crystal, space group, system, theory, result
cadmium aluminate, Imma, -, HSE06, longest distance from Al to its first shell of neighbours 2.045 Å
ordered Ta8Al0.5Ga0.5, C2/m, 7.5 GPa, r2SCAN, longest distance from Al to its first shell of neighbours 3.371 Å; change in volume -3.525 %
Al1 Fe14 Mn1, Cmmm, +1.5% uniaxial deformation along [001], PBEsol, longest distance from Al to its first shell of neighbours 2.793 Å; mean transverse strain -0.382 %
Al1 O4 W1, C2/m, "(001) biaxial strain, ε = +1.2%", HSE06, longest distance from Al to its first shell of neighbours 1.923 Å; strain normal to the (001) plane -1.139 %
Al2 Hf1 Ni2 Pd2 Ti1, Pmn21, "(001) biaxial strain, ε = +2%", r2SCAN, longest distance from Al to its first shell of neighbours 3.169 Å; strain normal to the (001) plane -2.453 %
C6H6AlIO2, P-1, at 2 GPa, HSE06+D3, longest distance from Al to its first shell of neighbours 1.714 Å; change in volume -11.70 %
Al2 Ga2 N1 P3, Cm, "(100) biaxial strain, ε = -1%", HSE06, longest distance from Al to its first shell of neighbours 2.056 Å; strain normal to the (100) plane 0.461 %
C6H8Al2O4, P-1, 1.5 GPa, rVV10, longest distance from Al to its first shell of neighbours 1.944 Å; change in volume -6.525 %